DFT results

Task: estimate the r2SCAN+SOC result for the (100) surface of Ga6PAs5 in C2 (11.9 Å film).
Answer: ionization potential 5.19 eV

Q: What does HSE06 give for the (010) facet of Li3AlGa2O6 in #8 (film thickness 4.6 Å)?
A: The ionization potential is 7.20 eV.

Q: What does HSE06 give for the (110) facet of Cs2NaFeCl6 double perovskite in #225 (film thickness 10.9 Å)?
A: The ionization potential is 7.45 eV.

Q: What does HISS give for the (11-20) facet of Pb2SnSSe2 in #164 (film thickness 4.2 Å)?
A: The ionization potential is 5.17 eV.

Q: What does PBEsol give for the (100) surface of BeHgZnS3 in Imm2 (5.6 Å film)?
A: The ionization potential is 5.57 eV.

Q: What does HSE12 give for the (100) surface of KNa2P in Pmmn (19.6 Å film)?
A: The ionization potential is 3.57 eV.

Q: What does r2SCAN+rVV10 give for the (100) facet of Fr2VOF5 in #107 (film thickness 9.5 Å)?
A: The ionization potential is 7.60 eV.

Task: estimate the vdW-DF3-opt2 result for the (10-10) surface of PbAl2ZrO6 in P-3m1 (11.9 Å film).
Answer: ionization potential 5.22 eV

Task: estimate the HSEsol result for a 2D form of InSbGeTe4 in #160 (1 ML) (remark: doubtful).
Answer: ionization potential 5.63 eV

Task: estimate the sX-LDA result for the (10-10) facet of KBiS2 in #164 (film thickness 10.5 Å).
Answer: ionization potential 5.45 eV

Task: estimate the HSE06 result for the (001) surface of SrPo in Fm-3m (10.1 Å film).
Answer: ionization potential 4.76 eV

Q: What does HSE06 give for the (110) surface of CdZnS2 in I-42d (7.9 Å film)?
A: The ionization potential is 6.69 eV.

Q: What does HISS give for a 2D form of W2Mo3S2Se8?
A: The ionization potential is 5.88 eV.

Q: What does r2SCAN give for the (110) surface of CoB in Pnma (6.5 Å film)?
A: The ionization potential is 5.17 eV.

Task: estimate the HSE06 result for the (010) surface of Cu2ZnSnSeTe3 in Cm (12.7 Å film).
Answer: ionization potential 5.19 eV

Q: What does HSEsol give for the (010) facet of Hg2ZnS3 in #36 (film thickness 7.0 Å)?
A: The ionization potential is 6.27 eV.

Q: What does HSEsol give for the (11-20) surface of KZnSb in P-6m2 (4.5 Å film)?
A: The ionization potential is 3.57 eV.

Q: What does HSE06 give for the (100) facet of In3Al2AsSb4 in #5 (film thickness 5.0 Å)?
A: The ionization potential is 4.96 eV.

Task: estimate the PBEsol result for the (100) facet of Zn2GaNO2 in #36 (film thickness 9.6 Å).
Answer: ionization potential 5.72 eV

Task: estimate the optB88-vdW result for the (110) facet of Sr3Al2Ge4 in #12 (film thickness 3.9 Å).
Answer: ionization potential 3.06 eV

Q: What does LDA give for the (100) facet of BaCdAsF in #129 (film thickness 10.9 Å)?
A: The ionization potential is 3.81 eV.

Q: What does PBEsol give for the (11-20) facet of RbAlPH in #186 (film thickness 4.0 Å)?
A: The ionization potential is 3.81 eV.

Q: What does TASK give for a 2D form of Mo2SSe2Te (remark: doubtful)?
A: The ionization potential is 5.42 eV.

Task: estimate the HSEsol result for the (100) facet of SiSn in #58 (d_slab = 12.0 Å, hydrogen termination).
Answer: ionization potential 5.17 eV